Relaxed structures from a DFT study of F on C's site at the C core of the 90° Shockley partial in SiC (F-43m)

They can include metastable forms and reference structures, such as a clean host or a free molecule. Learned potentials proposed many of the starting structures, and made any amorphous part.

The defect in the dipole's cell (C287FSi288, net moment 0.9 μB), relaxed in r2SCAN:
576
Lattice="15.0888 -15.1411 0.0158 16.9147 15.1411 -0.0209 0 0 12.3218" pbc="T T T"
C 8.441 -7.885 0.012
C 19.136 -7.868 0.007
Si 15.608 -7.253 0.007
Si 20.903 -7.253 0.006
C 15.648 -5.364 0.009
C 20.928 -5.381 0.017
Si 22.695 -4.793 0.038
Si 6.603 -4.694 0.007
Si 17.435 -4.729 0.01
C 6.526 -2.803 0.002
C 12.2 -2.826 0.003
C 17.547 -2.843 0.012
Si 2.873 -2.194 0.003
Si 14.041 -2.2 0.007
Si 19.34 -2.209 0.011
C 2.61 -0.307 0.024
C 14.301 -0.316 0.009
C 19.593 -0.325 -0.002
Si 16.099 0.322 0.002
Si 6.05 0.361 0.014
C 16.281 2.211 0.007
C 21.653 2.177 0.018
C 11.073 2.343 -0.005
Si 18.078 2.845 0.009
Si 12.827 2.893 0.004
C 18.154 4.737 0.006
C 23.542 4.679 0.025
C 12.869 4.761 0.006
Si 25.344 5.329 0
Si 14.632 5.374 0.004
Si 19.947 5.361 0.011
C 9.339 7.242 -0.004
C 14.638 7.253 0
C 19.967 7.258 0.001
Si 11.103 7.847 0.012
Si 16.402 7.886 -0.004
Si 21.757 7.89 0.002
C 11.078 9.719 0.031
C 16.363 9.775 -0.014
C 21.732 9.791 -0.01
Si 12.827 10.354 -0.01
Si 18.128 10.41 -0.015
C 22.758 -2.917 0.062
Si 10.919 0.495 0.142
Si 23.494 2.759 0.077
Si 24.501 -2.329 0.178
C 25.028 -0.508 0.684
Si 8.817 0.502 1.167
C 26.569 -0.498 1.311
C 9.413 -2.733 1.449
C 13.043 -12.936 1.53
Si 14.809 -12.295 1.54
C 14.734 -10.407 1.544
C 20.028 -10.367 1.531
Si 11.127 -9.802 1.546
Si 16.503 -9.77 1.546
C 11.129 -7.888 1.544
C 16.489 -7.885 1.547
C 21.774 -7.884 1.541
Si 12.93 -7.253 1.547
Si 18.259 -7.249 1.548
C 12.968 -5.354 1.549
C 7.551 -5.297 1.544
Si 9.371 -4.661 1.507
Si 14.774 -4.73 1.55
C 3.824 -2.812 1.548
Si 26.966 -2.335 1.539
Si 11.344 -2.153 1.529
C 22.134 -0.38 1.547
C 16.924 -0.316 1.549
Si 18.733 0.318 1.537
Si 30.161 0.312 1.484
C 3.257 2.229 1.528
C 13.651 2.216 1.546
C 8.449 2.317 1.467
Si 26.255 2.732 1.543
Si 15.428 2.846 1.549
Si 4.98 2.904 1.515
Si 10.202 2.942 1.527
C 15.498 4.735 1.545
C 26.237 4.667 1.533
C 10.22 4.793 1.539
Si 6.695 5.4 1.51
Si 11.991 5.374 1.543
Si 17.276 5.369 1.545
C 11.99 7.24 1.548
C 17.292 7.261 1.539
C 22.667 7.256 1.545
Si 13.75 7.868 1.539
Si 19.071 7.894 1.539
C 13.714 9.747 1.532
C 19.041 9.79 1.529
Si 15.464 10.394 1.523
Si 20.822 10.432 1.529
C 15.367 12.281 1.503
Si 17.107 12.931 1.509
C 16.876 14.822 1.5
Si 23.545 -7.301 1.554
Si 7.545 -7.229 1.554
C 23.544 -5.454 1.565
C 18.291 -5.369 1.551
Si 25.292 -4.851 1.616
Si 20.062 -4.752 1.555
C 20.145 -2.869 1.558
C 14.883 -2.839 1.555
Si 21.91 -2.271 1.578
Si 16.697 -2.203 1.551
Si 5.611 -2.144 1.564
C 5.333 -0.257 1.61
C 11.762 -0.301 1.594
Si 3.478 0.344 1.557
Si 13.508 0.324 1.567
C 18.949 2.208 1.552
Si 20.772 2.823 1.561
C 20.84 4.723 1.555
Si 22.647 5.336 1.568
C 25.271 -3.009 1.696
C 24.362 2.108 1.654
Si 23.871 0.236 1.907
C 9.095 -0.277 2.896
Si 27.424 0.268 2.927
Si 8.605 -2.105 3.022
C 29.287 -0.338 2.988
C 27.242 2.164 3.045
Si 29.031 2.823 3.046
Si 7.577 2.945 3.015
C 7.578 4.8 3.044
Si 14.472 12.915 3.036
C 15.709 -12.927 3.079
Si 17.461 -12.286 3.087
C 12.048 -10.421 3.081
C 17.392 -10.403 3.085
Si 13.833 -9.78 3.083
Si 19.147 -9.76 3.081
C 8.442 -7.881 3.092
C 13.823 -7.888 3.085
C 19.13 -7.888 3.086
Si 15.607 -7.255 3.087
Si 20.892 -7.275 3.084
Si 10.238 -7.228 3.081
C 15.646 -5.367 3.089
C 20.903 -5.417 3.092
C 10.259 -5.303 3.07
Si 22.666 -4.851 3.095
Si 12.085 -4.704 3.088
Si 17.43 -4.733 3.09
Si 6.655 -4.635 3.09
C 22.675 -3.024 3.099
C 27.858 -2.912 3.076
C 12.169 -2.807 3.101
C 17.535 -2.848 3.093
C 6.646 -2.668 3.089
Si 2.867 -2.197 3.08
Si 14.03 -2.193 3.099
Si 19.319 -2.22 3.094
C 2.618 -0.306 3.079
C 14.299 -0.311 3.125
C 19.536 -0.332 3.089
Si 0.817 0.324 3.057
Si 10.871 0.344 3.096
Si 16.101 0.323 3.107
Si 21.32 0.274 3.066
C 11.017 2.235 3.063
C 16.284 2.212 3.092
C 21.65 2.165 3.117
C 5.82 2.351 3.067
Si 12.794 2.848 3.081
Si 18.079 2.846 3.092
C 12.849 4.73 3.083
C 18.158 4.74 3.088
C 23.543 4.689 3.126
Si 25.349 5.334 3.08
Si 9.342 5.392 3.076
Si 14.621 5.358 3.084
Si 19.952 5.369 3.091
C 9.339 7.246 3.084
C 14.631 7.242 3.079
C 19.975 7.272 3.081
Si 11.11 7.834 3.094
Si 16.398 7.881 3.077
Si 21.77 7.909 3.082
C 11.098 9.686 3.111
C 16.361 9.771 3.065
C 21.763 9.832 3.071
Si 12.833 10.349 3.078
Si 18.125 10.408 3.065
C 18.024 12.298 3.052
Si 24.355 -2.358 3.243
Si 6.012 0.5 3.213
Si 23.52 2.772 3.18
C 23.838 -0.523 3.722
Si 8.106 0.508 4.251
C 22.311 -0.5 4.44
C 26.767 -0.384 4.493
C 13.036 -12.939 4.608
Si 14.807 -12.299 4.619
C 14.732 -10.41 4.624
C 20.027 -10.364 4.631
Si 11.151 -9.776 4.623
Si 16.502 -9.773 4.626
C 11.141 -7.873 4.62
C 16.488 -7.888 4.627
C 21.777 -7.881 4.624
Si 18.257 -7.253 4.626
Si 23.546 -7.291 4.638
Si 7.545 -7.228 4.633
Si 12.937 -7.247 4.624
C 12.975 -5.353 4.624
C 18.288 -5.375 4.63
C 23.548 -5.434 4.644
C 7.551 -5.299 4.63
Si 20.058 -4.765 4.629
Si 9.368 -4.663 4.622
Si 14.779 -4.729 4.63
C 20.138 -2.89 4.634
C 3.805 -2.829 4.618
C 14.892 -2.842 4.634
C 9.406 -2.735 4.621
Si 21.903 -2.328 4.617
Si 26.975 -2.279 4.596
Si 16.702 -2.203 4.636
Si 5.575 -2.144 4.625
C 16.946 -0.318 4.643
Si 3.413 0.335 4.641
Si 18.742 0.319 4.632
Si 30.158 0.31 4.552
C 3.249 2.229 4.618
C 13.639 2.219 4.629
C 18.949 2.209 4.636
C 8.436 2.319 4.551
Si 15.425 2.845 4.63
Si 20.766 2.829 4.636
Si 26.342 2.816 4.618
Si 4.975 2.909 4.619
Si 10.195 2.896 4.602
C 15.494 4.735 4.627
C 20.839 4.728 4.634
C 26.279 4.714 4.613
C 10.215 4.763 4.612
Si 22.643 5.349 4.644
Si 6.696 5.398 4.595
Si 11.987 5.358 4.625
Si 17.274 5.367 4.627
C 11.992 7.222 4.628
C 17.289 7.259 4.62
C 22.665 7.263 4.628
Si 13.751 7.858 4.619
Si 19.069 7.891 4.62
C 13.722 9.734 4.611
C 19.036 9.784 4.609
Si 15.467 10.393 4.603
Si 20.815 10.424 4.609
C 15.374 12.285 4.584
Si 17.114 12.932 4.59
C 16.888 14.824 4.573
Si 25.308 -4.847 4.658
C 25.295 -2.995 4.693
Si 11.302 -2.155 4.657
C 5.159 -0.282 4.679
C 11.581 -0.271 4.701
Si 13.444 0.336 4.66
C 24.562 2.141 4.722
Si 25.029 0.257 4.86
C 7.824 -0.284 5.962
Si 27.581 0.264 6.04
C 27.86 -2.926 6.132
Si 8.323 -2.138 6.094
C 19.656 -0.335 6.133
C 29.365 -0.341 6.107
Si 21.51 0.272 6.077
C 27.269 2.156 6.145
C 5.871 2.257 6.144
Si 29.046 2.833 6.141
Si 7.586 2.932 6.104
C 7.576 4.789 6.131
C 16.362 9.776 6.149
Si 12.838 10.342 6.145
Si 18.128 10.412 6.148
C 18.027 12.301 6.138
Si 14.482 12.905 6.122
C 15.703 -12.927 6.164
Si 17.454 -12.284 6.169
C 12.053 -10.415 6.164
C 17.392 -10.397 6.167
Si 13.837 -9.776 6.166
Si 19.145 -9.741 6.164
C 8.444 -7.881 6.173
C 13.824 -7.883 6.167
C 19.136 -7.868 6.166
Si 15.609 -7.252 6.169
Si 20.904 -7.254 6.164
Si 10.243 -7.238 6.161
C 15.65 -5.363 6.172
C 20.93 -5.379 6.172
C 10.275 -5.328 6.15
Si 22.699 -4.792 6.18
Si 6.603 -4.694 6.169
Si 12.096 -4.714 6.165
Si 17.436 -4.73 6.172
C 22.763 -2.902 6.183
C 6.525 -2.803 6.165
C 12.203 -2.824 6.167
C 17.55 -2.842 6.176
Si 2.873 -2.194 6.167
Si 14.044 -2.198 6.174
Si 19.344 -2.218 6.169
C 2.608 -0.307 6.19
C 14.307 -0.315 6.179
Si 0.803 0.323 6.159
Si 16.11 0.323 6.176
Si 6.048 0.361 6.176
C 16.284 2.212 6.173
C 21.691 2.165 6.151
C 11.072 2.343 6.158
Si 18.082 2.844 6.173
Si 23.535 2.77 6.194
Si 12.826 2.893 6.167
C 18.155 4.736 6.17
C 23.552 4.684 6.184
C 12.868 4.76 6.169
Si 25.354 5.337 6.156
Si 9.343 5.382 6.15
Si 14.631 5.374 6.167
Si 19.948 5.359 6.172
C 9.34 7.239 6.16
C 14.636 7.254 6.164
C 19.967 7.257 6.163
Si 11.11 7.829 6.167
Si 16.401 7.888 6.159
Si 21.756 7.891 6.165
C 11.096 9.687 6.175
C 21.731 9.792 6.153
Si 24.536 -2.355 6.255
Si 10.918 0.495 6.305
C 25.103 -0.54 6.6
Si 8.816 0.502 7.328
C 26.594 -0.507 7.414
C 9.413 -2.733 7.611
C 8.448 2.317 7.628
C 13.043 -12.937 7.699
Si 14.809 -12.294 7.705
C 14.735 -10.406 7.706
C 20.029 -10.364 7.693
Si 11.133 -9.801 7.705
Si 16.504 -9.768 7.708
C 11.131 -7.888 7.704
C 16.493 -7.883 7.708
C 21.774 -7.878 7.703
Si 12.932 -7.252 7.708
Si 23.542 -7.296 7.713
Si 7.546 -7.23 7.715
Si 18.263 -7.245 7.708
C 12.972 -5.353 7.711
C 18.301 -5.363 7.711
C 23.544 -5.439 7.722
C 7.552 -5.298 7.705
Si 25.312 -4.893 7.739
Si 9.371 -4.661 7.669
Si 14.78 -4.727 7.713
Si 20.073 -4.742 7.711
C 20.175 -2.856 7.714
C 3.823 -2.811 7.711
C 14.894 -2.836 7.719
Si 21.944 -2.257 7.712
Si 26.994 -2.34 7.668
Si 11.345 -2.153 7.691
Si 16.715 -2.201 7.718
Si 5.61 -2.143 7.726
C 22.234 -0.362 7.699
C 16.972 -0.315 7.713
Si 3.477 0.345 7.721
Si 13.509 0.326 7.73
Si 18.808 0.314 7.705
Si 23.963 0.27 7.687
Si 30.154 0.311 7.665
C 3.257 2.23 7.691
C 13.651 2.219 7.709
C 18.971 2.203 7.708
Si 26.285 2.734 7.69
Si 15.428 2.849 7.712
Si 20.794 2.809 7.713
Si 4.98 2.905 7.677
Si 10.201 2.943 7.689
C 15.497 4.738 7.707
C 20.849 4.712 7.71
C 26.243 4.663 7.689
C 10.219 4.793 7.702
Si 22.652 5.331 7.726
Si 6.695 5.403 7.671
Si 11.991 5.374 7.707
Si 17.276 5.369 7.707
C 11.989 7.239 7.714
C 17.291 7.262 7.701
C 22.669 7.252 7.706
Si 13.749 7.869 7.704
Si 19.071 7.894 7.7
C 13.712 9.749 7.699
C 19.04 9.79 7.692
Si 15.463 10.395 7.689
Si 20.821 10.433 7.692
C 15.365 12.282 7.673
Si 17.106 12.932 7.677
C 16.872 14.822 7.676
C 25.31 -3.056 7.774
C 5.332 -0.256 7.772
C 11.763 -0.3 7.756
C 24.391 2.085 7.798
F 24.475 -0.75 9.108
C 9.095 -0.277 9.056
Si 27.339 0.256 9.118
C 15.71 -12.925 9.244
C 12.042 -10.427 9.244
C 17.394 -10.398 9.247
Si 13.831 -9.782 9.246
Si 19.15 -9.754 9.243
C 13.824 -7.889 9.246
C 19.136 -7.878 9.247
Si 15.61 -7.253 9.248
Si 20.898 -7.262 9.246
Si 10.238 -7.232 9.242
C 10.26 -5.305 9.231
Si 12.086 -4.705 9.249
C 27.836 -2.898 9.245
C 6.646 -2.669 9.25
Si 2.865 -2.196 9.244
Si 8.605 -2.105 9.183
C 2.616 -0.305 9.244
C 29.236 -0.338 9.167
Si 0.814 0.325 9.225
C 11.016 2.236 9.225
C 16.29 2.213 9.248
C 27.223 2.153 9.212
C 5.82 2.353 9.228
Si 18.088 2.843 9.249
Si 29.023 2.816 9.213
Si 7.577 2.947 9.176
Si 12.793 2.851 9.242
C 12.848 4.733 9.247
C 18.161 4.738 9.245
C 7.578 4.803 9.205
Si 25.35 5.324 9.24
Si 9.342 5.396 9.237
Si 14.62 5.36 9.246
Si 19.956 5.363 9.248
C 14.63 7.244 9.243
C 9.337 7.253 9.245
C 19.977 7.268 9.239
Si 16.397 7.882 9.239
Si 21.772 7.906 9.242
C 16.359 9.771 9.23
C 21.763 9.83 9.232
Si 12.826 10.356 9.243
Si 18.124 10.408 9.228
C 18.022 12.297 9.217
Si 14.458 12.917 9.205
Si 17.462 -12.283 9.25
C 8.443 -7.889 9.252
C 15.655 -5.364 9.25
C 20.915 -5.392 9.254
Si 22.673 -4.824 9.261
Si 17.443 -4.726 9.253
Si 6.655 -4.637 9.251
C 22.717 -2.948 9.262
C 12.171 -2.807 9.261
C 17.565 -2.84 9.257
Si 24.452 -2.544 9.282
Si 14.034 -2.192 9.259
Si 19.364 -2.209 9.265
C 14.308 -0.31 9.28
C 19.64 -0.326 9.267
Si 10.87 0.345 9.257
Si 16.117 0.323 9.26
Si 21.478 0.287 9.307
C 21.669 2.174 9.281
Si 23.509 2.752 9.335
C 23.55 4.67 9.279
Si 11.108 7.838 9.26
C 11.088 9.698 9.277
Si 6.014 0.502 9.374
Si 8.107 0.509 10.411
C 26.577 -0.381 10.699
Si 30.131 0.31 10.719
C 8.437 2.321 10.711
C 15.362 12.286 10.749
C 16.872 14.825 10.736
C 13.027 -12.939 10.773
Si 14.802 -12.299 10.782
C 14.73 -10.409 10.786
C 20.028 -10.361 10.792
Si 11.139 -9.79 10.786
Si 16.502 -9.77 10.787
C 11.135 -7.882 10.781
C 16.491 -7.883 10.789
C 21.776 -7.876 10.785
Si 12.934 -7.251 10.785
Si 23.543 -7.284 10.8
Si 7.545 -7.233 10.793
Si 18.263 -7.245 10.788
C 12.974 -5.356 10.784
C 18.302 -5.362 10.793
C 23.539 -5.421 10.809
C 7.551 -5.303 10.79
Si 25.292 -4.836 10.834
Si 9.368 -4.665 10.782
Si 14.78 -4.729 10.789
Si 20.077 -4.74 10.8
C 20.192 -2.858 10.805
C 3.806 -2.83 10.778
C 14.896 -2.843 10.791
C 9.405 -2.736 10.78
Si 26.947 -2.257 10.775
Si 11.302 -2.156 10.815
Si 16.71 -2.202 10.792
Si 21.981 -2.245 10.835
Si 5.576 -2.145 10.785
C 22.373 -0.403 10.838
C 5.161 -0.282 10.84
C 16.955 -0.317 10.792
Si 3.416 0.336 10.802
Si 13.444 0.336 10.814
Si 18.758 0.319 10.79
C 3.251 2.23 10.779
C 13.64 2.219 10.787
C 18.951 2.21 10.793
Si 15.426 2.845 10.786
Si 20.766 2.83 10.807
Si 26.311 2.78 10.783
Si 4.977 2.911 10.78
Si 10.195 2.898 10.762
C 15.496 4.734 10.785
C 20.839 4.727 10.794
C 26.26 4.689 10.776
C 10.216 4.766 10.772
Si 22.644 5.34 10.804
Si 6.697 5.402 10.756
Si 11.985 5.365 10.788
Si 17.276 5.365 10.784
C 11.987 7.233 10.795
C 17.29 7.257 10.779
C 22.666 7.256 10.785
Si 13.749 7.863 10.783
Si 19.07 7.889 10.778
C 13.714 9.742 10.776
C 19.037 9.782 10.768
Si 15.462 10.395 10.767
Si 20.816 10.423 10.769
Si 17.105 12.933 10.753
C 25.253 -2.943 10.861
C 11.581 -0.271 10.859
C 24.495 2.098 10.882
Si 24.741 0.245 11.271
C 7.825 -0.284 12.122
Si 27.502 0.262 12.213
C 15.704 -12.926 12.322
Si 17.455 -12.283 12.328
C 12.045 -10.419 12.326
C 17.392 -10.397 12.328
Si 13.831 -9.778 12.327
Si 19.145 -9.741 12.325
C 13.821 -7.886 12.327
Si 10.24 -7.242 12.322
C 10.273 -5.331 12.31
Si 12.094 -4.716 12.324
C 27.832 -2.916 12.305
Si 8.323 -2.138 12.254
C 29.315 -0.34 12.261
Si 0.805 0.323 12.313
Si 21.435 0.282 12.309
C 27.242 2.154 12.312
C 5.872 2.257 12.304
Si 29.029 2.828 12.304
Si 7.587 2.933 12.264
C 7.577 4.79 12.29
Si 9.344 5.384 12.31
C 18.027 12.3 12.295
Si 14.46 12.908 12.285
